r2SCAN run on monoclinic Sr2Ag4Ga2SnSi (C2) (remark: doubtful: the cell and its end members may not have kept one structure) finished: energy relative to the composition-weighted average of SrAg2GaSn and SrAg2GaSi in their Imm2 forms = -3.264 meV atom⁻¹